DFT-r2SCAN run on tetragonal VPd4Ni3Ge4 (#115) finished: N(E) within ~0.4 eV of E_F = 0.412 states/eV per atom, spin polarization near the Fermi level = -14.43 %, max. atomic spin moment m_s = 1.795 μB
DFT (LDA) run on cubic Rb2TcCl6 (#225), neutral Cl vacancy, 36-atom cell finished: N(E) within ~0.4 eV of E_F = 0.780 states/eV per atom
DFT-HSE06 run on monoclinic Ca3Au2Ga7 (#12), Hf replacing Ca (16-fold site), 1 in 9 finished: N(E) within ~0.4 eV of E_F = 0.289 states/eV per atom
DFT-HSE06 run on cubic CaMgAl4 (#216) finished: N(E) within ~0.4 eV of E_F = 0.450 states/eV per atom
DFT-HSE06 run on A15 V3Pd, Zn replacing vanadium, 16.7% Zn finished: N(E) within ~0.4 eV of E_F = 0.645 states/eV per atom
DFT-r2SCAN run on Pt2NiCu5 (Pbam), neutral Cu vacancy (site 2 of 3), 32-atom cell finished: N(E) within ~0.4 eV of E_F = 0.737 states/eV per atom
DFT-HSE06 run on tetragonal Ba2TiRuO6 (#123), P replacing O (next to 2 Ru), 1 in 18 finished: N(E) within ~0.4 eV of E_F = 0.141 states/eV per atom
HSE12s run on tetragonal LaRhGa5 (#123), In replacing Ga (12-fold site), 1 in 20 finished: N(E) within ~0.4 eV of E_F = 0.268 states/eV per atom
AM05 run on monoclinic Sc3AsTe3 (#11) finished: N(E) within ~0.4 eV of E_F = 0.224 states/eV per atom
HSEsol run on B2 PdCu (Pm-3m), Re substituting for Cu, 1 in 16 finished: N(E) within ~0.4 eV of E_F = 0.296 states/eV per atom
GAM run on tetragonal La3TiPd12 (#123), Sr replacing La (site 1 of 2), 1 in 6 finished: N(E) within ~0.4 eV of E_F = 0.344 states/eV per atom
DFT-r2SCAN run on tetragonal Ru2IrCuAl4 (#123), neutral Ir vacancy, 32-atom cell finished: N(E) within ~0.4 eV of E_F = 0.288 states/eV per atom